Cs<sub>3</sub>TaO<sub>4</sub> [I-42m], (1 0 0) slab, thickness t = 12.2 Å by PBEsol → E<sub>vac</sub> − E<sub>VBM</sub> 4.52 eV
BeCdO<sub>2</sub> [I-42d], (1 1 0) slab, thickness t = 9.8 Å by r2SCAN → E<sub>vac</sub> − E<sub>VBM</sub> 6.06 eV
WTiO<sub>4</sub> [I4<sub>1</sub>md], (1 1 0) slab, thickness t = 7.1 Å by HSE12 → E<sub>vac</sub> − E<sub>VBM</sub> 4.73 eV
Cs<sub>2</sub>YbCl<sub>4</sub> [I4/mmm], (1 0 0) slab, thickness t = 5.3 Å by HSE06 (remark: doubtful) → E<sub>vac</sub> − E<sub>VBM</sub> 3.93 eV
PBr5 [Pbcm], (010) surface, 8.8 Å film by MS0 → E<sub>vac</sub> − E<sub>VBM</sub> 6.39 eV
CdMn<sub>2</sub>Br<sub>6</sub> [C2/m], nanosheet, 2 layers thick by r²SCAN+rVV10 → E<sub>vac</sub> − E<sub>VBM</sub> 6.60 eV
CaTiF<sub>6</sub> (calcium hexafluorotitanate), (001) thin film, ~8 Å thick, outermost F replaced by Br by PBEsol → E<sub>vac</sub> − E<sub>VBM</sub> 7.56 eV
Ga<sub>2</sub>Ti<sub>2</sub>O<sub>7</sub> [P2<sub>1</sub>/c], (0 1 0) slab, thickness t = 4.9 Å by HSEsol → E<sub>vac</sub> − E<sub>VBM</sub> 8.16 eV
alpha-uranium trioxide [P-3m1], (10-10) slab, thickness t = 9.8 Å by PBEsol+U → E<sub>vac</sub> − E<sub>VBM</sub> 7.24 eV
K2CdCl4 [C2/m], (100) surface, 11.5 Å film by PBEsol → E<sub>vac</sub> − E<sub>VBM</sub> 6.14 eV
CsI<sub>4</sub> [P2<sub>1</sub>/c], (0 0 1) slab, thickness t = 20.4 Å by r2SCAN → E<sub>vac</sub> − E<sub>VBM</sub> 5.65 eV
YAsO [Imm2], (100) surface, 3.9 Å film by PBEsol → E<sub>vac</sub> − E<sub>VBM</sub> 4.09 eV
BaPdTe, (110) thin film, thickness: approx. 11 Å, indexing: ordered cell, substitution: Sr for outermost Ba by HISS → E<sub>vac</sub> − E<sub>VBM</sub> 4.16 eV
ordered Hf<sub>0.5</sub>Zr<sub>0.5</sub>S<sub>2</sub> [C2/m], nanosheet, 1-layer by r²SCAN+rVV10 → E<sub>vac</sub> − E<sub>VBM</sub> 6.76 eV
Na<sub>2</sub>PtSe<sub>2</sub> [Cmc2<sub>1</sub>], (1 0 0) slab, thickness t = 3.7 Å by PBEsol → E<sub>vac</sub> − E<sub>VBM</sub> 4.10 eV
Sb6S4Te5, neutral Te-on-S antisite (site 1 of 4) in a sheet, 30-atom cell by LDA (remark: doubtful) → E<sub>vac</sub> − E<sub>VBM</sub> 5.17 eV
ordered Cd<sub>0.5</sub>Hg<sub>0.5</sub>Te [Pnma], (0 0 1) slab, thickness t = 18.0 Å by HSE12s → E<sub>vac</sub> − E<sub>VBM</sub> 5.34 eV
chalcopyrite silver indium selenide, (1 1 0) slab, thickness t = 4.3 Å by PBEsol → E<sub>vac</sub> − E<sub>VBM</sub> 5.85 eV
K<sub>2</sub>LaO<sub>6</sub>At [Fm-3m], (1 1 0) slab, thickness t = 6.1 Å by r2SCAN → E<sub>vac</sub> − E<sub>VBM</sub> 5.75 eV
ZnSiO<sub>3</sub> (zinc metasilicate) [Pnc2], (0 1 0) slab, thickness t = 14.4 Å by HSE06 → E<sub>vac</sub> − E<sub>VBM</sub> 7.78 eV
Pb<sub>2</sub>SnSSe<sub>2</sub> [P-3m1], (11-20) slab, thickness t = 8.5 Å by HSE06 → E<sub>vac</sub> − E<sub>VBM</sub> 4.65 eV
WAlO<sub>4</sub> [C2/m], (1 1 0) slab, thickness t = 4.8 Å by r2SCAN → E<sub>vac</sub> − E<sub>VBM</sub> 5.14 eV
Cs<sub>2</sub>GeF<sub>2</sub>Cl<sub>4</sub> [I4/mmm], (1 0 0) slab, thickness t = 7.0 Å by HSEsol+SOC → E<sub>vac</sub> − E<sub>VBM</sub> 7.70 eV
ordered Cd<sub>0.2</sub>Zn<sub>0.8</sub>S [Imm2], (1 0 0) slab, thickness t = 5.8 Å by PBEsol → E<sub>vac</sub> − E<sub>VBM</sub> 5.98 eV
LaTl<sub>5</sub>Te<sub>4</sub> [C2/m], (1 1 0) slab, thickness t = 8.9 Å by LDA → E<sub>vac</sub> − E<sub>VBM</sub> 4.76 eV
Ag<sub>2</sub>CuPS<sub>4</sub> [I-4], (1 0 0) slab, thickness t = 5.5 Å by r2SCAN → E<sub>vac</sub> − E<sub>VBM</sub> 5.63 eV
KHgSe [C2/m], (0 0 1) slab, thickness t = 14.5 Å by HSE06@PBE → E<sub>vac</sub> − E<sub>VBM</sub> 3.66 eV
K2UO4 [I4/mmm], (001) surface, 6.6 Å film by r2SCAN → E<sub>vac</sub> − E<sub>VBM</sub> 4.10 eV
BaScIrO6 [P312], (11-20) surface, 5.3 Å film by r²SCAN+rVV10 → E<sub>vac</sub> − E<sub>VBM</sub> 6.15 eV
CsNaPH [P3m1], (11-20) slab, thickness t = 15.2 Å by r2SCAN → E<sub>vac</sub> − E<sub>VBM</sub> 2.94 eV
hexagonal YH<sub>3</sub>O<sub>3</sub>, (0001) slab, thickness t = 8.7 Å by LDA → E<sub>vac</sub> − E<sub>VBM</sub> 6.02 eV
Cs<sub>2</sub>MoOBr<sub>5</sub> [I4mm], (1 0 0) slab, thickness t = 3.7 Å by HISS → E<sub>vac</sub> − E<sub>VBM</sub> 7.22 eV